Calculated properties

[rev-vdW-DF2] Ni(iPr-dad)2 adsorbed on Ni(111), iPr-dad: 1,4-diisopropyl-1,4-diazabutadiene (remark: this method missed its lab check on binding energies): harmonic Gibbs free energy of adsorption at 10 Pa and 200 °C = -1.27 eV, harmonic Gibbs free energy of adsorption at 10 Pa and 300 °C = -0.90 eV, harmonic Gibbs free energy of adsorption at 10 Pa and 400 °C = -0.54 eV
[optB88-vdW//rev-vdW-DF2] Cu(P(CH3)3)Cp adsorbed on Al/Cu-terminated θ-CuAl2(101) (remark: the same calculation in rev-vdW-DF2 missed its lab check on binding energies; a bond is so stretched that an adsorbate may be little more than its pieces; some starts fell apart, so it may be short-lived): harmonic Gibbs free energy of adsorption at 10 Pa and 200 °C = -0.49 eV, harmonic Gibbs free energy of adsorption at 10 Pa and 300 °C = -0.21 eV, harmonic Gibbs free energy of adsorption at 10 Pa and 400 °C = 0.06 eV
[r2SCAN+rVV10//rev-vdW-DF2] adsorbed Ta(CH3O)5 on ε-TaN(10-11) (N termination) (remark: the same calculation in rev-vdW-DF2 missed its lab check on binding energies; some starts fell apart, so it may be short-lived): harmonic Gibbs free energy of adsorption at 10 Pa and 200 °C = -3.34 eV, harmonic Gibbs free energy of adsorption at 10 Pa and 300 °C = -2.96 eV, harmonic Gibbs free energy of adsorption at 10 Pa and 400 °C = -2.59 eV
[optB88-vdW//rev-vdW-DF2] Al(Me-amd)(N(CH3)2)2 on the mixed Al/Ru termination of RuAl(110), Me-amd: N,N'-dimethylacetamidinate (remark: the same calculation in rev-vdW-DF2 missed its lab check on binding energies): harmonic Gibbs free energy of adsorption at 10 Pa and 200 °C = -0.81 eV, harmonic Gibbs free energy of adsorption at 10 Pa and 300 °C = -0.42 eV, harmonic Gibbs free energy of adsorption at 10 Pa and 400 °C = -0.03 eV
[r2SCAN+rVV10//rev-vdW-DF2] CH3N(CH3)CHCH2 on Al-terminated Ni2Al3(10-11) (remark: the same calculation in rev-vdW-DF2 missed its lab check on binding energies): harmonic Gibbs free energy of adsorption at 10 Pa and 200 °C = -0.92 eV, harmonic Gibbs free energy of adsorption at 10 Pa and 300 °C = -0.61 eV, harmonic Gibbs free energy of adsorption at 10 Pa and 400 °C = -0.31 eV
[rev-vdW-DF2] F adatom on Co/Si-terminated CoSi2(110) (remark: this method missed its lab check on binding energies): harmonic Gibbs free energy of adsorption at 10 Pa and 200 °C = -4.07 eV, harmonic Gibbs free energy of adsorption at 10 Pa and 300 °C = -3.86 eV, harmonic Gibbs free energy of adsorption at 10 Pa and 400 °C = -3.65 eV
[r2SCAN+rVV10//rev-vdW-DF2] SiH2I2* on ScSi(010) (Sc/Si termination, cell with c < a < b) (remark: the same calculation in rev-vdW-DF2 missed its lab check on binding energies; an adsorbate has partly split; some starts fell apart, so it may be short-lived): harmonic Gibbs free energy of adsorption at 10 Pa and 200 °C = -2.06 eV, harmonic Gibbs free energy of adsorption at 10 Pa and 300 °C = -1.80 eV, harmonic Gibbs free energy of adsorption at 10 Pa and 400 °C = -1.55 eV
[optB88-vdW//rev-vdW-DF2] Al(C2H5)I2 on the Al-terminated (110) surface of D0₂₃ ZrAl3 (remark: the same calculation in rev-vdW-DF2 missed its lab check on binding energies; some starts fell apart, so it may be short-lived): harmonic Gibbs free energy of adsorption at 10 Pa and 200 °C = -0.77 eV, harmonic Gibbs free energy of adsorption at 10 Pa and 300 °C = -0.49 eV, harmonic Gibbs free energy of adsorption at 10 Pa and 400 °C = -0.21 eV
[r2SCAN+rVV10//rev-vdW-DF2] SiF2 on (110)-oriented tetragonal MoSi2 with a mixed Mo/Si terminating layer (remark: the same calculation in rev-vdW-DF2 missed its lab check on binding energies): harmonic Gibbs free energy of adsorption at 10 Pa and 200 °C = -1.19 eV, harmonic Gibbs free energy of adsorption at 10 Pa and 300 °C = -0.95 eV, harmonic Gibbs free energy of adsorption at 10 Pa and 400 °C = -0.71 eV
[r2SCAN+rVV10//rev-vdW-DF2] CO on Al-terminated NiAl(100) (remark: the same calculation in rev-vdW-DF2 missed its lab check on binding energies): harmonic Gibbs free energy of adsorption at 10 Pa and 200 °C = -0.80 eV, harmonic Gibbs free energy of adsorption at 10 Pa and 300 °C = -0.55 eV, harmonic Gibbs free energy of adsorption at 10 Pa and 400 °C = -0.29 eV
[optB88-vdW//rev-vdW-DF2] SiF3CH3 adsorbate on Pt(111) (remark: the same calculation in rev-vdW-DF2 missed its lab check on binding energies): harmonic Gibbs free energy of adsorption at 10 Pa and 200 °C = 0.72 eV, harmonic Gibbs free energy of adsorption at 10 Pa and 300 °C = 0.94 eV, harmonic Gibbs free energy of adsorption at 10 Pa and 400 °C = 1.16 eV
[rev-vdW-DF2] O2 adsorbate on Rh(100) (remark: this method missed its lab check on binding energies): harmonic Gibbs free energy of adsorption at 10 Pa and 200 °C = -0.73 eV, harmonic Gibbs free energy of adsorption at 10 Pa and 300 °C = -0.49 eV, harmonic Gibbs free energy of adsorption at 10 Pa and 400 °C = -0.25 eV
[r2SCAN+rVV10//rev-vdW-DF2] Al(C2H5)2Cl on the mixed aluminum/scandium-terminated Al3Sc (111) surface (remark: the same calculation in rev-vdW-DF2 missed its lab check on binding energies): harmonic Gibbs free energy of adsorption at 10 Pa and 300 °C = -0.16 eV, harmonic Gibbs free energy of adsorption at 10 Pa and 400 °C = 0.11 eV
[optB88-vdW//rev-vdW-DF2] CH2CF2 adsorbate on Ir(100) (remark: the same calculation in rev-vdW-DF2 missed its lab check on binding energies): harmonic Gibbs free energy of adsorption at 10 Pa and 200 °C = -0.37 eV, harmonic Gibbs free energy of adsorption at 10 Pa and 300 °C = -0.10 eV, harmonic Gibbs free energy of adsorption at 10 Pa and 400 °C = 0.16 eV
[r2SCAN+rVV10//rev-vdW-DF2] Si2H6 adsorbed on Ni/Si-terminated NiSi(010) (axes b < a < c) (remark: the same calculation in rev-vdW-DF2 missed its lab check on binding energies; an adsorbate has partly split): harmonic Gibbs free energy of adsorption at 10 Pa and 200 °C = -0.45 eV, harmonic Gibbs free energy of adsorption at 10 Pa and 300 °C = -0.18 eV, harmonic Gibbs free energy of adsorption at 10 Pa and 400 °C = 0.09 eV
[r2SCAN+rVV10//rev-vdW-DF2] cyclic adsorbate CH(SiI3)CHCHCHCH on the Si termination of HfSi(210) (lattice constants a > c > b) (remark: the same calculation in rev-vdW-DF2 missed its lab check on binding energies): harmonic Gibbs free energy of adsorption at 10 Pa and 200 °C = -1.14 eV, harmonic Gibbs free energy of adsorption at 10 Pa and 300 °C = -0.83 eV, harmonic Gibbs free energy of adsorption at 10 Pa and 400 °C = -0.53 eV